{"formula": "Sr2VN3", "sg": "C2/c, monoclinic", "case": "N interstitial", "xc": "r2SCAN with HSE06 band edges", "remark": "further charges may be stable", "(3+/+) CTL above the VBM [eV]": 0.18, "(3+/+) CTL below the CBM [eV]": 2.35, "(+/0) CTL above the VBM [eV]": 0.91, "(+/0) CTL below the CBM [eV]": 1.63, "(0/−) CTL above the VBM [eV]": 1.97, "(0/−) CTL below the CBM [eV]": 0.57}
{"formula": "Sr2NbN3", "sg": "C2/c, monoclinic", "case": "substitutional O on the N site, 8f site, fractional coordinates 0.17, 0.34, 0.37", "xc": "HSE06", "(+/0) CTL above the VBM [eV]": 2.67, "(+/0) CTL below the CBM [eV]": 0.69, "(0/−) CTL above the VBM [eV]": 3.03, "(0/−) CTL below the CBM [eV]": 0.33}
{"formula": "Na3As-type trirubidium antimonide", "case": "H interstitial", "xc": "r2SCAN+rVV10 with HSE06 band edges", "remark": "further charges may be stable", "(+/−) CTL above the VBM [eV]": 0.55, "(+/−) CTL below the CBM [eV]": 0.10}
{"formula": "strontium dinitrate", "sg": "Pa-3, cubic", "case": "substitutional Er on the Sr site", "xc": "r2SCAN with HSE06 band edges", "remark": "further charges may be stable; 4f levels left out", "(+/0) CTL above the VBM [eV]": 4.13, "(+/0) CTL below the CBM [eV]": 1.75, "(0/−) CTL above the VBM [eV]": 4.99, "(0/−) CTL below the CBM [eV]": 0.89}
{"formula": "Ge3O4", "sg": "P4_2/mbc, tetragonal", "case": "substitutional Cl on the O site, Wyckoff position 8g (0.33, 0.83, 0.25)", "xc": "r2SCAN with HSE06 band edges", "(+/0) CTL above the VBM [eV]": 2.23, "(+/0) CTL below the CBM [eV]": 0.95, "(0/−) CTL above the VBM [eV]": 2.49, "(0/−) CTL below the CBM [eV]": 0.69}
{"formula": "Bi6HfO8(PO4)2", "sg": "C2", "case": "Pb on Bi's site, site 4c at 0.01 0 0.35", "xc": "r2SCAN with HSE06 band edges", "(+/0) CTL above the VBM [eV]": 0.71, "(+/0) CTL below the CBM [eV]": 3.40, "(0/−) CTL above the VBM [eV]": 0.84, "(0/−) CTL below the CBM [eV]": 3.27}
{"formula": "SiC", "sg": "P3m1", "case": "C vacancy, site 1c at 2/3 1/3 0.95", "xc": "DD-RSH-CAM", "(2+/+) CTL above the VBM [eV]": 1.76, "(2+/+) CTL below the CBM [eV]": 1.10, "(+/0) CTL above the VBM [eV]": 1.90, "(+/0) CTL below the CBM [eV]": 0.96}
{"formula": "orthorhombic trizirconium tetranitride", "case": "N interstitial", "xc": "r2SCAN with HSE06 band edges", "remark": "further charges may be stable", "(−/3−) CTL above the VBM [eV]": 1.78, "(−/3−) CTL below the CBM [eV]": 0.20}